Simulation summary

With LDA, we obtain for cubic ordered InSb0.25P0.75 (P-43m, #215) (ε_biax = +0.8% in the (001) plane) an energy relative to the unstrained structure of 0.769 meV per atom and an average in-plane normal stress (+ tensile, − compressive) of 0.613 GPa.
Calculations on orthorhombic ordered Hf0.75Zr0.25O2 (Pmm2, #25) (ε_biax = -2.4% in the (100) plane) with MACE-MPA-0 (machine-learned potential) yield an energy relative to the unstrained structure of 10.64 meV per atom and an average in-plane normal stress (+ tensile, − compressive) of -6.526 GPa.
Calculations on zinc-blende AlAs (F-43m) (-3% biaxial strain in the (001) plane, other dimensions held) with PET-OMat-S (machine-learned potential) yield an energy relative to the unstrained structure of 21.70 meV per atom and an average in-plane normal stress (+ tensile, − compressive) of -5.199 GPa.
With CHGNet 0.3.0+D3(BJ) (machine-learned potential), we obtain for rhombohedral lanthanum bismuth aluminum oxide (LaBiAl2O6) (R32, #155) (ε_biax = -0.75% in the (0001) plane) an energy relative to the unstrained structure of 1.191 meV per atom and an average in-plane normal stress (+ tensile, − compressive) of -2.160 GPa.
With PBEsol, we obtain for trigonal ordered In0.5Al0.5P0.5Sb0.5 (P3m1, #156) (ε_biax = +1.5% in the (11-20) plane) an energy relative to the unstrained structure of 4.226 meV per atom and an average in-plane normal stress (+ tensile, − compressive) of 1.674 GPa.
Calculations on trigonal aluminum gallium phosphide (Al5GaP6) (P31m, #157) ((0001) biaxial strain, ε_∥ = +1.6%, ε_⊥ = 0) with PET-MAD-S 1.6 (machine-learned potential) yield an energy relative to the unstrained structure of 6.505 meV per atom and an average in-plane normal stress (+ tensile, − compressive) of 3.080 GPa.
Calculations on monoclinic scandium indium aluminum nitride (Sc2In3AlN6) (Pm, #6) (+1% uniaxial strain parallel to [100]) with PBEsol yield an energy relative to the unstrained structure of 0.962 meV per atom and a uniaxial stress σ (positive in tension) of 2.815 GPa.
With PET-MAD-S 1.6 (machine-learned potential), we obtain for monoclinic ordered Ga1.5Al1.5N2P (Cm, #8) ((001) biaxial strain, ε_∥ = -3.6%, ε_⊥ = 0) an energy relative to the unstrained structure of 38.14 meV per atom and an average in-plane normal stress (+ tensile, − compressive) of -13.47 GPa.
With MACE-MPA-0 (machine-learned potential), we obtain for monoclinic GeSi2N4 (Pm, #6) (+4.5% shear deformation between [010] and [100]) an energy relative to the unstrained structure of 6.191 meV per atom and a τ of 3.911 GPa.
With non-SCC DFTB (tight binding), we obtain for orthorhombic tridymite (silica) (C222_1, #20) (+3.38% shear deformation between [001] and [010]) an energy relative to the unstrained structure of 1.599 meV per atom and a τ of 1.072 GPa.
With PBEsol, we obtain for HfZrO4 (P-4m2) (+1.6% uniaxial strain along [001]) an energy relative to the unstrained structure of 2.337 meV per atom and a uniaxial stress σ (positive in tension) of 4.572 GPa.
With MACE-MPA-0 (machine-learned potential), we obtain for Ga3V3N8 (P-6) (+3% uniaxial strain along [0001], other dimensions held) an energy relative to the unstrained structure of 7.925 meV per atom and a uniaxial stress σ (positive in tension) of 6.220 GPa.